- BaRh2Cu3 (P6/mmm): r2SCAN+SOC E_form 0.00 eV atom⁻¹
- NaC₂S₂ (C2/m): DFT (r2SCAN) crystal density 1.831 g/cm^3, nearest-neighbor distance averaged over all atoms 1.830 Å, unit cell dimension a 7.296 Å, b-axis length 12.59 Å, unit-cell edge length c 5.337 Å, lattice parameter β (conventional cell) 124.6 degrees